wurtzite GaN (P63mc), Nb on Ga's site, charge +2; r2SCAN meta-GGA; niobium–nitrogen distance for the 4 closest nitrogen neighbors: 1.95 Å; radial force constant k_r between Nb and each of its 4 nearest N neighbours: 16.3 eV/Å²